interstitial Cu at the (11-21) twin boundary in WC-type TaN, one solute atom per 0.66 nm² | DFT (PBEsol) (remark: not checked against measurements) | segregation energy from an interstitial site in bulk TaN (negative if bound) (most stable site): -3.69 eV